restructured surface of fluorine-containing amorphous HfO2 following uptake of 1.7 HF per nm², 1.20 nm² supercell by rev-vdW-DF2//r2SCAN+rVV10 (remark: a rebuilt layer, which a real surface needn't reach; one patch of a glass that a learned potential made) → change in vacuum level on surface modification, aligned to the potential in the slab interior -0.71 eV
rearranged OH-terminated amorphous InGaZnO4 with 5.2 OH/nm² replaced by Br, 1.16 nm² supercell by HSE06//r2SCAN+rVV10 (remark: a rebuilt layer, which a real surface needn't reach; one patch of a glass that a learned potential made) → change in vacuum level on surface modification, aligned to the potential in the slab interior 0.98 eV
Si(100)-(2×1):H,OH (one OH and one H per dimer, every OH on the same side of the row) after substituting Cl for 2.5 OH per nm², 1.18 nm² supercell by RPBE//r2SCAN+rVV10 (remark: r2SCAN+rVV10 missed its lab check on level shifts) → change in vacuum level on surface modification, aligned to the potential in the slab interior 0.74 eV
HBr-adsorbed α-quartz SiO2(0001) (2.8 molecules/nm², initially bare with Si–O–Si termination), 1.44 nm² supercell by rev-vdW-DF2//r2SCAN+rVV10 (remark: a rebuilt layer, which a real surface needn't reach) → change in vacuum level on surface modification, aligned to the potential in the slab interior -0.21 eV